Calculated properties

Q: What does vdW-DF3-opt1 give for trigonal CsRbZn2SbP (P-3m1) (remark: doubtful: it includes the strain energy of another functional's geometry)?
A: The formation energy is -0.39 eV/atom.

Task: estimate the DFT-HSE06 result for rhombohedral KYbO2 (R-3m) (remark: 4f levels left out).
Answer: computed smallest direct gap 5.670 eV and hole mass (harmonic mean over directions) 0.953 m_e

Q: What does WC give for tetragonal TaNb9 (P4/mmm)?
A: The density of states within about 0.2 eV of the Fermi level is 1.585 states/eV per atom.

Q: What does rev-vdW-DF2 give for rhombohedral Sr2SbI (R-3m)?
A: The mean electron effective mass is 0.40 m_e.